{"formula": "MgCu2 Laves phase", "case": "neutral Cu-site vacancy (V(Cu)), μ_Cu at the Cu-rich limit", "xc": "r²SCAN", "formation energy [eV]": 1.22}
{"formula": "HfZrO4", "sg": "Pc", "case": "W on Hf's site next to Y on Hf's site, an ordered alloy", "xc": "HSE", "remark": "some electrons of W_Hf–Y_Hf(-4) may be the host's own", "metastable transition level above valence band (-3/-4) [eV]": 5.01, "metastable transition level below conduction band (-3/-4) [eV]": 0.57}
{"formula": "LiNb0.75Ta0.25O3", "sg": "R3c, no. 161", "case": "disordered solid solution", "xc": "r²SCAN", "mixing energy [meV/atom]": 0.8, "interaction parameter [eV per shared site]": 0.022, "density [g/cm³]": 5.34, "volume above Vegard's law [%]": 0.0}
{"formula": "Ho2CF2", "sg": "P-3m1, no. 164", "case": "(0001) surface plane, terminated by F over Ho, from the bulk band edges", "xc": "r²SCAN", "remark": "4f levels left out", "ionization energy [eV]": 4.04}
{"formula": "TlTeF5", "sg": "Pnma", "xc": "r2SCAN+rVV10", "nearest neighbours (Te–F) [Å]": 1.92, "nearest neighbours (Tl–F) [Å]": 2.80}
{"formula": "Sr3Co(CN)3", "sg": "P6_3/m, no. 176", "case": "(10-10) surface plane, terminated by N over Sr", "xc": "r²SCAN", "tensile surface stress averaged over directions [N/m]": 0.5}
{"formula": "strontium manganese molybdenum oxide (Sr2MnMoO6)", "sg": "P2_1/c, no. 14", "case": "(010) surface plane, terminated by O over O", "xc": "r2SCAN+U", "outer atoms move out from slab middle (O) [Å]": -0.17}
{"formula": "Hf6Rh7Al16", "sg": "Fm-3m", "case": "(111) surface, ending in 3 Al over Rh4Al2 and, on the other side, ending in 3 Hf over 3 Al", "xc": "r²SCAN", "mean surface energy [J/m²]": 1.92, "mean tensile surface stress averaged over directions [N/m]": 1.2}